compound	symmetry	system	method	result	observed
gallium antimonate	#65	-	hybrid DFT (HSE06)	atomic volume 10.8 Å³ per atom	-
Cu₂LaBS₄	#152	temperature: 300	DFT (r2SCAN)	κ_L along c at 300 K (r2SCAN-BTE) 3.30 W/m·K	-
Hf₂Si₃	#59	-	r2SCAN+rVV10	B_0 146 GPa	-
anhydrous calcium sulfate	#31	-	r2SCAN+rVV10	calculated density 3.00 g/cm^3; E_hull (compound itself excluded from the hull) 32 meV per atom; crystal binding energy relative to isolated atoms 5.19 eV/atom	CaSO4 (Cmcm): cohesive energy 2887.8 kJ/mol (298 K, enthalpy of atomisation at 298.15 K); CaSO4 (anhydrite, Cmcm): density 3 g/cm³ (from specific gravity)